Computed values

r2SCAN+rVV10 run on 413 MAX phase AlTi4N3(0001) on rhombohedral NaRhO2(0001) (remark: this method failed a lab check: work of separation) finished: work of interfacial separation = 0.93 J m-2
r2SCAN+rVV10 run on tetragonal YSi2(001) on body-centered cubic Mo(100) finished: work of interfacial separation = 4.47 J m-2, closest atomic contact across the interface = 2.44 Å, interfacial contact potential = 0.53 eV